With PBE0, we obtain for K3(NO2)2I (space group C2/m) a band gap by PBE0 of 4.63 eV.